First-principles data

At the r2SCAN level, AgCl6CsSn (P312) (+6.75% shear strain between [11-20] and [1-100]) shows a mean NN distance of 2.593 Å, a shortest Ag–X distance (X in the first shell) of 2.706 Å and a distance from Ag to its farthest first-shell neighbor of 2.811 Å.
According to r2SCAN, B4Ir2Ta (Immm) (on the lattice of TaCo2B4) has a mean NN distance of 1.935 Å and an average Ir-site bond length (7 nearest neighbors) of 2.178 Å.
At the r2SCAN level, Cu3Mo4Pt (Fmm2) (on the lattice of Mo4Ir3Pt) shows a mean NN distance of 2.661 Å and an average Cu-site bond length (12 nearest neighbors) of 2.753 Å.
According to r2SCAN, As4Ga5Sb (Imm2) (on the lattice of Al5As4Sb) has a mean NN distance of 2.478 Å and an average Ga-site bond length (4 nearest neighbors) of 2.503 Å.
At the r2SCAN level, zinc-blende BP (-3.6% biaxial strain in the (111) plane, other dimensions held) shows a mean NN distance of 1.906 Å, a shortest B–X distance (X in the first shell) of 1.906 Å and a distance from B to its farthest first-shell neighbor of 1.944 Å.
At the r2SCAN level, CdKLiSe2 (I-4m2) (on the lattice of KLiMgSe2) shows a mean NN distance of 2.827 Å and an average Cd-site bond length (4 nearest neighbors) of 2.646 Å.
At the r2SCAN level, Cu2GeSSeTe (P21) (on the lattice of Cu2SnSTeSe) shows a mean NN distance of 2.395 Å and an average Ge-site bond length (4 nearest neighbors) of 2.482 Å.
At the r2SCAN level, Fe3O5Sr2 (Cmmm) (on the lattice of Sr2Cu3O5) shows a mean NN distance of 2.061 Å and an average Fe-site bond length (4 nearest neighbors) of 1.949 Å.
At the r2SCAN level, Co2Ta3W (Fmm2) (+1.5% biaxial strain in the (001) plane, other dimensions held) shows a mean NN distance of 2.564 Å, a shortest W–X distance (X in the first shell) of 2.618 Å and a distance from W to its farthest first-shell neighbor of 3.269 Å.
According to r2SCAN, In2AlAsSb2 (I-4m2) (+4.5% biaxial strain in the (001) plane, other dimensions held) has a mean NN distance of 2.763 Å, a shortest As–X distance (X in the first shell) of 2.758 Å and a distance from As to its farthest first-shell neighbor of 2.758 Å.
At the r2SCAN level, GePd2Si (Pmc21) (on the lattice of Ni2GeSi) shows a mean NN distance of 2.344 Å and an average Pd-site bond length (10 nearest neighbors) of 2.519 Å.
According to r2SCAN+rVV10, Cl3NaSn (Cmc21) (on the lattice of NaSnBr3) has a mean NN distance of 2.746 Å and an average Cl-site bond length (first coordination sphere) of 2.920 Å.